Calculated properties

When Fe₂MnSi (Fm-3m) is calculated with r2SCAN, the mass density is 7.49 g/cm^3, the E_hull (compound itself excluded from the hull) is 84 meV per atom, the crystal binding energy relative to isolated atoms is 4.49 eV atom⁻¹ and the density of states at the Fermi energy is 0.58 per eV per atom.

When the (100) facet of Dy₂PdGe (P2₁/m) is calculated with r2SCAN, the surface formation energy is 1.0 J/m2.

We ran r2SCAN+rVV10 on CuS (F-43m) and found that its ΔHf is -0.3 eV atom⁻¹. As measured, CuS (hexagonal, P63/mmc) has a formation enthalpy of -53 kJ/mol.

We ran HSE06 on MgB₄ (Pnma) and found that its calculated Eg (direct) is 1.10 eV.

When Sr₂CuF₆ (Cmce) is calculated with r2SCAN+U+rVV10, the bulk modulus K is 76 GPa.

We ran r2SCAN on BiAl(BO₃)₂ (R-3) (remark: the crystal is unstable) and found that its O₂ release energy is 4.34 eV per molecule.

We ran r2SCAN+U on Cu₂FeO₄ (Imma) and found that its net magnetic moment μ is 0.0 μB/atom.

We ran a learned potential, quasi-harmonic to first order, on a structure that the potential relaxed and DFT didn't on Hf3ZrN4 (Pm-3m) and found that its αc (300 K, MLIP) is 6.1 ×10⁻⁶ K⁻¹.

When MgMnTe2 (P-4m2) is calculated with HSE06, the calculated electronic band gap is 3.2 eV.

We ran r2SCAN+rVV10 on CuAlGeS₄ (I-4) and found that its volume is 20 Å³/atom.

When L10 MnPd (P4/mmm) is calculated with r2SCAN, the mass density is 9.12 g/cm^3, the E_hull (compound itself excluded from the hull) is -79 meV per atom, the crystal binding energy relative to isolated atoms is 4.21 eV atom⁻¹ and the density of states at the Fermi energy is 0.11 per eV per atom.

When P₂TeSe₂ (C2/m) is calculated with r2SCAN+rVV10, the net magnetic moment μ is 0.0 μB/atom.